Computed values

[PBEsol + Landauer transport] Mn at the Σ5 (210)[001] symmetric tilt grain boundary in fcc Rh, sitting substitutionally on Rh positions, solute excess counted as 3.1 solute atoms per nm² (remark: the same calculation in r2SCAN missed its lab check on pure metals' clean boundaries; what a magnetic solute adds depends strongly on the functional; may not be converged): spin-up channel area-specific resistance = 0.772 fΩ m², specific resistance for spin-down electrons = 0.898 fΩ m²
[r2SCAN + Landauer transport] Co at the Σ3(111)[1-10] coherent twin boundary in fcc Cu, sitting substitutionally on Cu positions, solute excess counted as 1.51 solute atoms per nm² (remark: this method missed its lab check on pure metals' clean boundaries; the solute hardly binds there; the solute's site lies off the boundary plane; the functionals differ widely on the added resistance; what a magnetic solute adds depends strongly on the functional; may not be converged): spin-up channel area-specific resistance = 0.0605 fΩ m², specific resistance for spin-down electrons = 0.160 fΩ m²
[r2SCAN + Landauer transport] Ni substituting for Al at the Σ5 (310)[001] symmetric tilt grain boundary in CsCl-type RuAl, 1.18 solute atoms per nm² (remark: this method missed its lab check on pure metals' clean boundaries; what a magnetic solute adds depends strongly on the functional; the functionals differ on the solute's moment; may not be converged): spin-up channel area-specific resistance = 5.01 fΩ m², specific resistance for spin-down electrons = 4.89 fΩ m²
[LDA + Landauer transport] Co at the (11-21)[1-100] symmetric tilt grain boundary in hcp Ru, substituting for Ru, 2.39 solute atoms per nm² (remark: the same calculation in r2SCAN missed its lab check on pure metals' clean boundaries; what a magnetic solute adds depends strongly on the functional; the functionals differ on the solute's moment; may not be converged; its magnetic state is unsure): spin-up channel area-specific resistance = 0.857 fΩ m², specific resistance for spin-down electrons = 0.847 fΩ m²